r2SCAN run on Pb6Se5Te [P-3m1] (remark: doubtful) finished: average electron effective mass = 0.16 m_0
HSE06 run on Cs3GaAs2 [C2/c] finished: calculated bandgap = 1.8 eV
optB88-vdW run on HfTaAu (100) surface [P4/nmm], 5.1-Å-thick slab (remark: doubtful: it includes the strain energy of another functional's geometry) finished: surface energy σ = 2.3 J m⁻²
PBEsol run on Cu3Au-type PtCu3, point defect Be_Cu, 1 of 24 replaced finished: density of states N(E) averaged over approximately E_F ± 0.4 eV = 0.412 states/eV per atom
r2SCAN run on Pb4SeTeS2 [Cmmm] finished: volume = 30 Å3/atom
r2SCAN run on Rh2Zn4GeSi [P-6m2], (11-20) surface, 8.1 Å film (remark: doubtful: the cells may differ in a second way, such as a distortion that only some of them made, so their differences needn't come from the stated change) finished: density of states N(E) averaged over approximately E_F ± 0.2 eV = 0.259 states/eV per atom
BEEF-vdW run on Fr3IrF6 [Fm-3m], (110) surface, 13.6 Å film (remark: doubtful: the cells may differ in a second way, such as a distortion that only some of them made, so their differences needn't come from the stated change) finished: calculated minimum vertical band gap = 1.178 eV
HSE12s+SOC run on ordered AlAs0.2Sb0.8 (100) surface [Imm2], 6.4-Å-thick slab (remark: doubtful: it includes the strain energy of another functional's geometry) finished: surface energy σ = 0.7 J m⁻²
LDA run on MgCd3S3Te [Cm], neutral point defect Vac_Cd (site 4 of 6), 32-atom cell, chemical potentials of the pure elements (remark: doubtful: it includes the strain energy of another functional's geometry) finished: formation energy E_f = 2.7 eV
HSE12s run on Y3RhGa3Sn2, (10-10)-cut slab, slab thickness of about 12 Å, surface indexed in the ordered cell finished: density of states N(E) averaged over approximately E_F ± 0.2 eV = 0.386 states/eV per atom
r2SCAN run on ordered TaW0.8Mo0.2 [P4/mmm], point defect Hf_Ta (site 3 of 3), 1 of 20 replaced finished: energy of substitution = 0.7 eV
PBEsol run on ScGeSe (100) surface [P4/nmm], 5.5-Å-thick slab (remark: doubtful) finished: density of states N(E) averaged over approximately E_F ± 0.2 eV = 0.415 states/eV per atom